Calculated properties

SrSnPbTe3 (space group Imm2) was studied in LDA, where its m_e* equals 0.14 m₀.

Within PET-OMat-S (machine-learned potential), BaCaN12 (space group Pm) (remark: doubtful: the cell and its end members may not have kept one structure) is found to have an enthalpy of mixing ΔH_mix from the P21/m end members BaN6 and CaN6 of 19.31 meV atom⁻¹.

ZrReS2Te2 (space group P3m1) was studied in rVV10, where its bulk modulus K equals 43 GPa.

CoNi2Pt3Cu6 (space group C2/m) was studied in r²SCAN, where its average DOS within approximately ±0.4 eV of the Fermi level equals 0.611 states/eV per atom, its DOS spin polarization near E_F equals -38.58 %, its maximum zone-centre phonon frequency ω_max of the modelled cell equals 271.4 cm-1, its largest single-site spin moment (m_max) equals 2.057 μ_B and its enthalpy of mixing ΔH_mix from the R-3m end members CoPtCu2 and NiPtCu2 equals -0.622 meV atom⁻¹.

PtAuAg2 (space group P4mm) was studied in PBEsol+SOC, where its computed E_g equals 0.00 eV.

Ag2ZnIn (space group I-4m2) was studied in r²SCAN, where its volume per atom equals 17.8 Å³/atom.

Within r²SCAN+D4, Mg2C (space group Fm-3m) (+0.75% biaxial strain in the (110) plane) is found to have a minimum optical phonon frequency ω_min at the Γ point (imaginary modes negative) of 373.8 cm-1, a mean high-frequency relative permittivity of 7.799 and an isotropically averaged refractive index n(λ → ∞) of 2.793.

TaNbW2 (space group Imm2) was studied in MACE-MPA-0 (machine-learned potential), where its minimum optical phonon frequency ω_min at the Γ point (imaginary modes negative) equals 140.8 cm-1.

Mg2SeS (space group P3m1) (1 + 1 superlattice) was studied in HSE06, where its computed E_g equals 3.89 eV.

Within PBE0+SOC, Cs4BaSr3Bi4 (space group I-42m) is found to have a volume per atom of 52.0 Å³/atom.

orthorhombic WP (+1% uniaxial strain along [100]) was studied in r²SCAN+SOC, where its average DOS within approximately ±0.2 eV of the Fermi level equals 0.380 states/eV per atom, its energy difference ΔE with respect to the unstrained lattice equals 1.061 meV atom⁻¹ and its uniaxial normal stress (compression negative) equals 2.310 GPa.

Within HSE06, Mg5Pt3 (space group Cmmm) (remark: doubtful: it relaxed to a cell whose proportions differ from the given one's by over 8%) is found to have an average DOS within approximately ±0.2 eV of the Fermi level of 0.240 states/eV per atom.

Within HSE06, CuSc2ZrO (space group P4/mmm) is found to have a ΔH_f of -1.23 eV/atom.

CaN2Cl2 (space group C2/m) was studied in rVV10, where its volume per atom equals 25.3 Å³/atom.

Within r²SCAN, IrPtCu (space group P4/nmm) is found to have a crystal density of 18.24 g/cm^3, an average nearest-neighbour interatomic distance of 2.595 angstrom, an a-axis lattice constant of 2.735 angstrom, a c lattice constant of 10.97 angstrom and an average distance from the Ir site to its 12 nearest neighbors of 2.721 angstrom.

Al3B2As5 (space group Imm2) (-3% biaxial strain in the (100) plane) was studied in r²SCAN, where its energy difference ΔE with respect to the unstrained lattice equals 25.32 meV atom⁻¹ and its avg. in-plane stress (+ = tension) equals -7.343 GPa.

Within SevenNet-l3i5 (machine-learned potential), Cr3WSi8 (space group C222) is found to have a volume per atom of 12.5 Å³/atom.

RbAgH3 (space group I4/mmm) was studied in PBEsol, where its ΔH_f equals -0.03 eV/atom.

Ga3P2As (space group P3m1) (-1.5% biaxial strain in the (0001) plane) was studied in PBEsol, where its lattice strain perpendicular to the (0001) planes equals 0.700 %.

Within PET-OMat-S+D3(BJ) (machine-learned potential), Na2GeMoN4 (space group I-4) is found to have a bulk modulus K of 84 GPa.

Au2Ag2SnSb (space group R3m) was studied in PBEsol, where its ΔH_f equals -0.01 eV/atom.

Within r²SCAN+D3(BJ), Hg3Zn3Se4Te2 (space group Cm) is found to have a volume per atom of 27.5 Å³/atom.

Pt3Cd (space group Cmmm) was studied in r²SCAN-L, where its ΔH_f equals -0.23 eV/atom.

Sc2Ni2GeSi (space group P-6m2) (on the lattice of Nd2Ni2GeSi) was studied in r²SCAN, where its average DOS within approximately ±0.2 eV of the Fermi level equals 0.934 states/eV per atom.

Cu2MnSiSe4 (space group Fmm2) was studied in PBEsol, where its crystal density equals 5.202 g/cm^3, its average nearest-neighbour interatomic distance equals 2.351 angstrom, its a-axis lattice constant equals 7.882 angstrom, its b equals 7.886 angstrom, its c lattice constant equals 10.80 angstrom and its average distance from the Mn site to its 4 nearest neighbors equals 2.499 angstrom.

Within HSE06, LaAgF4 (space group P4/mmm) is found to have an a-axis lattice constant of 4.073 angstrom, a c lattice constant of 5.890 angstrom, a crystal density of 5.484 g/cm^3 and an average nearest-neighbour interatomic distance of 2.459 angstrom.

Sr2PoS (space group P4/mmm) was studied in PBEsol, where its maximum zone-centre phonon frequency ω_max of the modelled cell equals 164.1 cm-1 and its enthalpy of mixing ΔH_mix from the Fm-3m end members SrPo and SrS equals 147.7 meV atom⁻¹.

Within EV93, MgGa2GeO6 (space group R3) is found to have a mean high-frequency relative permittivity of 3.784, an isotropically averaged refractive index n(λ → ∞) of 1.945 and a refractive index difference n_e − n_o of -0.023.

Nb7V (space group I4/mmm) was studied in PET-MAD-S 1.6 (machine-learned potential), where its polycrystalline shear modulus in the Voigt-Reuss-Hill approximation equals 13.92 GPa, its Hill Young's modulus E_H equals 40.16 GPa, its C11 equals 136.6 GPa, its C12 equals 120.2 GPa, its C13 equals 96.48 GPa and its C33 equals 157.9 GPa.

Within HSE06, Sr2LuAgF8 (space group I4/mmm) is found to have a computed direct band gap of 5.344 eV.

ReNi8 (space group I4/mmm) was studied in MACE-MPA-0 (machine-learned potential), where its minimum optical phonon frequency ω_min at the Γ point (imaginary modes negative) equals 136.8 cm-1.

CaCdCu4O6 (space group Pmm2) (+1.5% biaxial strain in the (100) plane) was studied in r²SCAN, where its minimum optical phonon frequency ω_min at the Γ point (imaginary modes negative) equals 74.35 cm-1.